Nd2W3O12 (C2/c); r2SCAN; density 6.91 g/cm³; energy above competing phases -9 meV/atom; vs measured: density = 7030 kg/m³
La<sub>12</sub>Y<sub>11</sub>ScO<sub>24</sub>(O<sub>2</sub>)<sub>12</sub> (Cm); HSE06; calculated band gap 5.44 eV